## CdI2-type HfSe₂, biaxially strained by +3% in the (0001) plane, cell otherwise fixed
PBE+D3(BJ) results
remark: doubtful
directional harmonic mean hole mass ⟨1/mh*⟩⁻¹: 0.459 m_0